First-principles data

Task: estimate the PBE result for HfWCr₂N₄ (space group P3m1) (remark: doubtful).
Answer: density of states within about 0.4 eV of the Fermi level 0.545 states/eV per atom

Q: What does PBE give for In2Ga3AuBi6 (space group P3m1) (on the lattice of In2Ga3AuSb6)?
A: The density of states within about 0.4 eV of the Fermi level is 0.261 states/eV per atom.

Q: What does PBEsol give for Ti₃HfSi₄ (space group Pmn2₁) (-1.5% biaxial strain in (001), no Poisson relaxation) (remark: doubtful: the average over energy may be far from the value at the Fermi level itself, and can even change the other way)?
A: The density of states within about 0.4 eV of the Fermi level is 0.342 states/eV per atom.

Q: What does r2SCAN give for WSiC₂ (space group Cm) ((001) biaxial strain, ε = -0.8%)?
A: The density of states within about 0.4 eV of the Fermi level is 0.311 states/eV per atom, the energy relative to the unstrained cell is 2.489 meV/atom and the mean in-plane stress, positive in tension is -4.193 GPa.

Task: estimate the PBEsol result for Mn₅S₈ (space group C2/m).
Answer: density of states within about 0.4 eV of the Fermi level 0.658 states/eV per atom and spin polarisation near the Fermi level 1.87 %

Task: estimate the PBEsol result for Co4GeSi3 (space group P21) (+3.6% uniaxial strain along [010], other dimensions held).
Answer: density of states within about 0.4 eV of the Fermi level 0.583 states/eV per atom, energy relative to the unstrained cell 14.28 meV/atom and uniaxial stress, positive in tension 10.64 GPa

Task: estimate the LDA result for beta-Ag₂Te ((001) biaxial strain, ε = -0.75%).
Answer: density of states within about 0.4 eV of the Fermi level 0.152 states/eV per atom

Q: What does PW91 give for Ba2La2MnO6 (space group I4/mmm) (-1.5% uniaxial strain along [110]) (remark: doubtful)?
A: The density of states within about 0.4 eV of the Fermi level is 0.198 states/eV per atom and the spin polarisation near the Fermi level is -31.98 %.

Task: estimate the PBEsol result for Ga₄Ti₅ (space group P6₃/mcm) (under uniaxial strain of +2% in the [0001] direction).
Answer: density of states within about 0.4 eV of the Fermi level 1.061 states/eV per atom, energy relative to the unstrained cell 3.238 meV/atom and uniaxial stress, positive in tension 3.733 GPa

Task: estimate the r²SCAN+rVV10 result for WNbS₃Te (space group Pm) ((001) biaxial strain, ε = +1%) (remark: doubtful).
Answer: density of states within about 0.4 eV of the Fermi level 0.444 states/eV per atom

Q: What does PBE give for ZrHfGe₂Se₈ (space group C222)?
A: The density of states within about 0.4 eV of the Fermi level is 0.543 states/eV per atom.

Task: estimate the rev-vdW-DF2 result for Cd₂SeS (space group P4/mmm) (remark: doubtful).
Answer: density of states within about 0.4 eV of the Fermi level 0.131 states/eV per atom

Q: What does r²SCAN+D3(BJ) give for Nb₂W₂Se₇Te (space group Pm)?
A: The density of states within about 0.4 eV of the Fermi level is 0.414 states/eV per atom.

Q: What does GFN1-xTB (tight binding) give for MoTi₂NbS₈ (space group P6̄m2)?
A: The density of states within about 0.4 eV of the Fermi level is 0.638 states/eV per atom.

Task: estimate the r2SCAN result for Zr2NbCN2 (space group Cm) (Cm order with 67% unlike pairs) (remark: doubtful: the average over energy may be far from the value at the Fermi level itself, and can even change the other way).
Answer: density of states within about 0.4 eV of the Fermi level 0.448 states/eV per atom

Q: What does PBE give for Ni₃Pd₄ (space group R3̄m) (spin-restricted) (remark: doubtful)?
A: The density of states within about 0.4 eV of the Fermi level is 1.879 states/eV per atom.

Q: What does revTPSS give for Mo₃W₂NbC₆ (space group P3m1) (under uniaxial strain of +3% in the [112̄0] direction)?
A: The density of states within about 0.4 eV of the Fermi level is 0.289 states/eV per atom.

Task: estimate the r²SCAN+rVV10 result for In₂AuCo (space group Cmmm) (remark: doubtful: the average over energy may be far from the value at the Fermi level itself, and can even change the other way).
Answer: density of states within about 0.4 eV of the Fermi level 0.402 states/eV per atom and spin polarisation near the Fermi level -27.84 %

Q: What does PBE give for TaCo3 (space group R-3m) (+4.5% uniaxial strain along [0001], other dimensions held)?
A: The density of states within about 0.4 eV of the Fermi level is 1.223 states/eV per atom and the uniaxial stress, positive in tension is 17.83 GPa.

Q: What does WC give for Zr5Bi3Sb (space group P63/mcm)?
A: The density of states within about 0.4 eV of the Fermi level is 0.654 states/eV per atom.

Task: estimate the PBEsol result for MnZnSeTe (space group R3̄m) (spins antiparallel between neighbouring (0001) planes).
Answer: density of states within about 0.4 eV of the Fermi level 0.313 states/eV per atom, spin polarisation near the Fermi level -20.54 % and largest spin moment on one atom 4.470 μB

Task: estimate the PBEsol result for AgIrRu₂ (space group Pmm2).
Answer: density of states within about 0.4 eV of the Fermi level 1.133 states/eV per atom

Q: What does PBEsol give for ReMoO6 (space group P4212)?
A: The density of states within about 0.4 eV of the Fermi level is 0.164 states/eV per atom.

Task: estimate the r²SCAN+rVV10 result for W3TaS7Se (space group P3m1).
Answer: density of states within about 0.4 eV of the Fermi level 0.172 states/eV per atom

Task: estimate the PBE result for W₅Ta₅N₁₂ (space group P321) (+4.5% shear deformation between [112̄0] and [11̄00]).
Answer: density of states within about 0.4 eV of the Fermi level 0.321 states/eV per atom

Task: estimate the TPSS result for TaSiC₂ (space group P3m1) (ordering with P3m1 symmetry, 25% of pairs unlike).
Answer: density of states within about 0.4 eV of the Fermi level 0.305 states/eV per atom

Q: What does PBEsol give for NiCo₃Si₈ (space group I4/mmm) ((001) biaxial strain, ε = +1.5%)?
A: The density of states within about 0.4 eV of the Fermi level is 0.268 states/eV per atom, the energy relative to the unstrained cell is 3.792 meV/atom and the mean in-plane stress, positive in tension is 3.395 GPa.

Task: estimate the r2SCAN result for Pt₂MoSi₃ (space group Pmc2₁).
Answer: density of states within about 0.4 eV of the Fermi level 0.204 states/eV per atom

Task: estimate the rev-vdW-DF2 result for ReMoS₃Se (space group Pmm2) ((010) biaxial strain, ε = -0.8%).
Answer: density of states within about 0.4 eV of the Fermi level 0.418 states/eV per atom, energy relative to the unstrained cell 1.371 meV/atom and mean in-plane stress, positive in tension -1.482 GPa

Task: estimate the PBE result for Cr₂WB₃ (space group Amm2).
Answer: density of states within about 0.4 eV of the Fermi level 0.627 states/eV per atom

Q: What does LDA give for WMo₂TiS₈ (space group P3m1)?
A: The density of states within about 0.4 eV of the Fermi level is 0.131 states/eV per atom.

Task: estimate the WC result for Sn₂GePb (space group Pm).
Answer: density of states within about 0.4 eV of the Fermi level 0.190 states/eV per atom